{"formula": "rhombohedral SrLi4As2", "sg": "R-3m", "xc": "PBEsol+D3(BJ)", "remark": "doubtful: it includes the strain energy of another functional's geometry", "energy of formation [eV/atom]": -0.89}
{"formula": "tetragonal MoZrN", "sg": "P4/nmm", "case": "at 4 GPa", "xc": "HSE06", "lowest optical phonon at the zone centre (negative if imaginary) [cm⁻¹]": 143.5}
{"formula": "η-Sn4Au", "sg": "Ccce", "case": "(010) plane strained biaxially by +1.6%, remaining dimensions unchanged", "xc": "r2SCAN", "lowest optical phonon at the zone centre (negative if imaginary) [cm⁻¹]": 28.83}
{"formula": "YTlPbI6", "sg": "P312", "xc": "BLYP", "elastic constant C33 [GPa]": 10.90, "elastic constant C44 [GPa]": 3.78, "Poisson's ratio (Hill average)": 0.332, "longitudinal speed of sound in a polycrystal [km/s]": 1.870, "transverse speed of sound in a polycrystal [km/s]": 0.937, "elastic Debye temperature [K]": 83.70}
{"formula": "Ru2Rh", "sg": "P63/mmc", "xc": "PBEsol", "volume [Å³/atom]": 13.4}
{"formula": "Cd3ZnO4", "sg": "I4/mmm", "xc": "MACE-MPA-0 (machine-learned potential)", "volume [Å³/atom]": 12.8}
{"formula": "triclinic Cs2As2TeSSe4", "sg": "P1", "xc": "r²SCAN-L", "remark": "doubtful: it includes the strain energy of another functional's geometry", "energy of formation [eV/atom]": -0.48}
{"formula": "CdSnCl6", "sg": "R-3", "xc": "SevenNet-l3i5 (machine-learned potential)", "volume [Å³/atom]": 25.9}
{"formula": "In2Ga2AsSb2P", "sg": "Pm", "xc": "HISS", "hole mass (harmonic mean over directions) [m_e]": 0.136, "energy of mixing from In2Ga2AsSb3 and In2Ga2AsP3 in the Pm structure [meV/atom]": 37.12}
{"formula": "monoclinic BiLaRb2S4", "sg": "P2/m", "xc": "CAM-B3LYP", "bulk modulus [GPa]": 41}
{"formula": "hexagonal CoIrV", "sg": "P6_3/mmc", "case": "+1.5% (0001) biaxial strain", "xc": "r2SCAN", "volume [Å³/atom]": 12.6}
{"formula": "orthorhombic GaInAl2PSb3", "sg": "Amm2", "xc": "LDA", "remark": "without LO-TO splitting", "top optical phonon [cm-1]": 360}
{"formula": "hexagonal Al3Cu2Sr", "sg": "P6/mmm", "case": "constrained to the SrAg2Al3 lattice", "xc": "LDA", "density of states within about 0.2 eV of the Fermi level [states/eV per atom]": 0.331}
{"formula": "tetragonal Zr3Mg", "sg": "I4/mmm", "case": "+0.75% (001) biaxial strain", "xc": "PET-MAD-S 1.6 (machine-learned potential)", "volume [Å³/atom]": 22.8}
{"formula": "tetragonal InPt2Mg", "sg": "I4/mmm", "case": "-3% (001) biaxial strain", "xc": "PBEsol", "lowest optical phonon at the zone centre (negative if imaginary) [cm⁻¹]": 88.24}
{"formula": "TaNb2Se6H3", "sg": "Cm", "xc": "HSE06+D3(BJ)", "energy of formation [eV/atom]": -0.90}